DFT results

Task: estimate the PET-OMAD-S (machine-learned potential) result for orthorhombic TiWTa2Ge4Si4 (C222).
Answer: enthalpy of formation -0.39 eV atom⁻¹

Task: estimate the LDA result for orthorhombic Cd2Hg2S3Se (Pmm2).
Answer: Voigt–Reuss–Hill shear modulus 16.41 GPa, E_Hill 45.27 GPa, Poisson's ratio (Voigt–Reuss–Hill average) 0.379, isotropic aggregate V_P 3.586 km s⁻¹, transverse elastic wave velocity in the polycrystal 1.582 km s⁻¹ and Debye temperature from elastic wave velocities 181.0 K

Q: What does PBEsol give for the (100) surface of AgAuS (Cmcm) (6.7 Å film)?
A: The electron affinity is 4.44 eV.

Q: What does PBE give for rhombohedral TaNbC2(10-10) surface (R-3m) (5.5 Å slab)?
A: The nearest-neighbor distance averaged over all atoms is 2.051 Å, the film thickness t from the outermost nuclear positions is 4.325 Å and the minimum interatomic distance is 2.016 Å.

Task: estimate the LAK result for monoclinic TaNb2W3C5 (Cm).
Answer: DOS near E_F (about ±0.4 eV) 0.361 states/eV per atom

Q: What does PBEsol give for a neutral Ir-on-Pa antisite defect in tetragonal PaIr3 (P4/mmm) (in-plane strain: +2.4% biaxial, plane: (001), cell size: 32 atoms, μ_Ir at the Ir-rich limit)?
A: The E_f is 2.82 eV.

Task: estimate the LDA result for the (11-20) surface of ZnAl3C3 (R3m) (6.8 Å film) (remark: doubtful: it includes the strain energy of another functional's geometry).
Answer: surface energy per unit area 2.00 J m-2

Task: estimate the PBE+D3(BJ) result for a 2D form of monoclinic WMo2S6 (Cm) (2 layers thick).
Answer: cleavage energy 0.56 J m-2